Calculated properties

According to r2SCAN meta-GGA, antimony substituted for silicon at the (114)[1-10] symmetrical tilt grain boundary in C11b-structured MoSi2 (solute on the Si site 3.0 Å away from the interface plane, boundary area of 0.81 nm² per solute atom) (remark: not checked against measurements) has a solute binding energy relative to a substitutional site in bulk MoSi2, negative if bound of -0.18 eV.